Simulation summary

crystal & symmetry & case & theory & remark & result \\
\hline
ScB$_5$N$_6$ & P$\bar{6}$m2 & - & LDA & doubtful: it includes the strain energy of another functional's geometry & formation energy -0.36 eV atom⁻¹ \\
Bi$_2$Sb$_2$STe$_5$ & - & free-standing 2D crystal & optB88-vdW & doubtful & E$_{vac}$ − E$_{VBM}$ 5.75 eV \\
InBN$_2$ & P$\bar{4}$m2 & [110] axis strained uniaxially by +0.5% & HSE06@PBE & - & computed smallest valence-to-conduction band gap at the same k-point 1.783 eV \\
InGaS$_2$ & R3m & - & PBE+D3(BJ) & - & hole conductivity effective mass (directional harmonic mean) 0.314 m_e; G$_{Hill}$ 19.78 GPa; isotropic Young's modulus in the Voigt–Reuss–Hill (VRH) scheme 49.12 GPa; C11 90.21 GPa; C12 25.96 GPa \\